vdW-DF-cx run on rhombohedral MoMgF₆ (space group R-3), neutral point defect Arᵢ, 32-atom cell, from the pure elements (remark: doubtful: it includes the strain energy of another functional's geometry) finished: defect formation energy = 0.8 eV
r2SCAN+D3(BJ) run on tetragonal Cd₄MgSe₅ (space group I-4), (100)-oriented surface, 9.6 Å film (remark: doubtful: it includes the strain energy of another functional's geometry) finished: surface energy σ = 0.8 J/m2